the gas-phase reaction Ti(NEt2)4 → Ti(NHEt)(NEt2)3 + C2H4 by ωB97M-V//PBE0-D3(BJ) (remark: not checked against measurements) => Δ‡H at 298 K (one step) 261.6 kJ mol⁻¹, single-step Gibbs free energy barrier at 298 K and 1 bar 264 kJ mol⁻¹, single-step Gibbs free energy barrier at 500 K and 1 bar 265 kJ mol⁻¹, single-step Gibbs free energy barrier at 700 K and 1 bar 266 kJ mol⁻¹
interstitial O₂ in amorphous InGaZnO_x (In:Ga:Zn = 4:2:3), at a site beside a void where it rests at charge -1 as a superoxide ion, with O bonded to Zn at 2.10 Å, Zn at 2.17 Å, and O bonded to Zn at 2.05 Å, Zn at 2.48 Å, Fermi level at the conduction band minimum, against O2 gas by HSE06 (relaxed in HSE06) (remark: a learned potential made the glass; not checked against measurements, and a related check on crystals missed; without dispersion; one site in one model) => formation energy at charge -2 0.40 eV
BaSnO₃ perovskite, (111)-oriented film under 0% biaxial strain, space group R3̄c, pseudocubic setting with a ≤ b ≤ c by GGA-PBEsol (remark: the same calculation in r2SCAN+rVV10 missed its lab check; its symmetry isn't settled; the gap is narrow, which makes responses unsure; r2SCAN+rVV10 missed a lab check of how strain shifts anatase's soft mode) => soft-mode fraction of the ionic dielectric tensor component ε_ion,aa 0.14, relative contribution of the soft mode to the lattice dielectric constant along b 0.14, proportion of the ionic dielectric response along c arising from the soft phonon 0.14
alpha-quartz SiO2 (P3221), As on Si's site next to C on O's site, charge 0, spin 1/2, about C1 symmetry, nucleus: O with 1 Si at 1.61 Å and 1 As at 1.80 Å, 2.74 Å from the atom with the most spin by PBEsol on HSE06 geometries => a_iso(¹⁷O) -14.5 MHz, oxygen-17 anisotropic hyperfine constant b, defined by A∥ = a + 2b -5.89 MHz, e²qQ/h for ¹⁷O -5.79 MHz, spin density integrated over the atom's Voronoi cell 0.035 electrons
C54-TiSi₂, In_Ti defect by RPBE (remark: not checked against measurements) => Ω_rel 11.3 Å³, biaxial strain coefficient of the formation energy, (001) plane, tensile strain positive -125 meV/%, ∂E_form/∂ε for [100] uniaxial loading with free lateral relaxation, tensile strain positive -25 meV/%
C_3≡Si• defect near the interface of SiO₂ on the polar faces of 4H-SiC, 0.8 Å into the 4H-SiC from interface 1, the Si face, (0001), of 4H-SiC against SiO2, total charge -1, reaction: Si-H → H in one of that atom's back bonds by HSE (remark: one path at one site in one model; the bonds that change differ from those named; this method missed its lab check) => barrier height for the reverse reaction 0.39 eV
rutile GeO₂, Cᵢ defect, optimal growth conditions for doping, C at 0 eV on a chemical-potential scale where the pure element is 0 by r2SCAN with HSE06 band edges (remark: a lower state may be missing; an unsure finite-size correction; not checked against measurements) => formation energy at the VBM for charge state +4 -3.45 eV
C (Fd-3m), interstitial W, in the lowest form on its migration path by HSE (remark: a rival form or path lies close; the same calculation in r2SCAN missed its lab check) => lowest principal value of the force dipole tensor at defect charge q = 0 (positive when it dilates the crystal) 43.2 eV, intermediate principal elastic dipole component, charge 0 (sign convention: positive = expansive) 59.0 eV, elastic dipole tensor, max. principal value (q = 0, > 0 for expansion) 104.9 eV